Simulation summary

CoTi2Te5 (Cmcm) by r2SCAN+rVV10 -> maximum local moment m<sub>max</sub> 1.79 μ_B, saturation magnetic polarisation J<sub>s</sub> 0.00 T, magnitude of the spin polarisation P at the Fermi energy 0.00 %, FM stabilisation energy against the most favourable competing order -7 meV per magnetic atom